Calculations on a (010)-oriented Ag₃MnF₇ surface (space group Cm) (3.5 Å film) with GGA-PBEsol yield a conduction band minimum below the vacuum level of 5.11 eV.
Calculations on a (110)-oriented LiCdBO₃ surface (space group P1̄) (8.8 Å film) with HSE yield a conduction band minimum below the vacuum level of 2.32 eV.
With HSEsol, we obtain for the (100) surface of K2NiF4-type Ca2SiO4 (space group I4/mmm) (3.6 Å film) a conduction band minimum below the vacuum level of 1.15 eV.
With rVV10, we obtain for a nanosheet of Zr₃S₂Se₃Te (space group Cm) (1 layer) a conduction band minimum below the vacuum level of 5.19 eV.
With HSE, we obtain for a nanosheet of MoTlOI₄ (space group C2) (3 layers) (remark: not the ground state) a conduction band minimum below the vacuum level of 4.97 eV.
With HISS, we obtain for a (100)-oriented LaBS₃ surface (space group P2₁/m) (5.0 Å film) a conduction band minimum below the vacuum level of 3.49 eV.
With HSE, we obtain for the (100) surface of Rb5Au3O2 (space group Pbam) (14.6 Å film) a conduction band minimum below the vacuum level of 1.70 eV.
With TASK, we obtain for a (110)-oriented ordered Ge₀.₂₅Si₀.₇₅ surface (space group I4̄2d) (7.8 Å film, hydrogen-capped) a conduction band minimum below the vacuum level of 2.98 eV.
Calculations on the (001) surface of PdSnS (space group P213) (12.2 Å film) with r²SCAN yield a conduction band minimum below the vacuum level of 4.83 eV.
Calculations on a (100)-oriented ordered GaP₀.₄Sb₀.₆ surface (space group Imm2) (8.3 Å film) with r²SCAN-L yield a conduction band minimum below the vacuum level of 3.91 eV.
With GGA-PBEsol, we obtain for the (100) surface of CuMoO4-III (space group P-1) (4.6 Å film) (remark: not the ground state) a conduction band minimum below the vacuum level of 4.76 eV.
With SCAN+rVV10, we obtain for a (100)-oriented Ca₂AsH surface (space group P4/nmm) (6.5 Å film) a conduction band minimum below the vacuum level of 1.70 eV.